How well do first-principles methods describe Cr3Si-type Zr3Pb?

### Band gap
| source | value | notes |
|---|---|---|
| measured | 0 eV | A15, a metal, no gap |
| DFT (PBE) | 0.00 eV | calculated |
| DFT (r2SCAN) | 0.00 eV | calculated |